Calculated properties

When tetragonal ordered Hg0.5Cd0.5Te (I-42m) is calculated with r2SCAN+rVV10, the modulus of rigidity is 8 GPa and the modulus of elasticity in tension is 20 GPa.
When cubic PoO2 (polonium(IV) oxide) (Fm-3m) is calculated with r2SCAN0, the calculated minimum direct band gap is 5.45 eV and the D_calc is 10.16 g/cm3. When it is measured, the density is 8.9 g/cm³ (cubic, 298 K).
When rhombohedral V4AlS8 is calculated with r²SCAN, the D_calc is 3.55 g/cm3, the signed distance to the hull of all other phases (positive above) is 19 meV per atom and the E_coh per atom is 4.71 eV/atom.
When hexagonal ordered Ta0.5Nb0.5B2 (P6/mmm) is calculated with r²SCAN, the formation enthalpy is -0.7 eV/atom.
We ran r2SCAN+rVV10 on Ta2Sb (P4/nmm) and found that its net spin moment is 0.0 Bohr magnetons per atom.
When the (10-13) facet of hexagonal PtPrSb (P63mc) is calculated with r²SCAN, the E_surf is 1.0 J m⁻².
When trigonal Tl2S (dithallium sulfide) (P31m) is calculated with r²SCAN, the formation enthalpy is -0.4 eV/atom. In experiments on Tl2S (anti-CdI2 type), the formation enthalpy is -97 kJ/mol.
When the (0001) facet of rhombohedral Cd2Sr6As2S5 (R-3m) is calculated with r²SCAN, the E_surf is 0.5 J m⁻².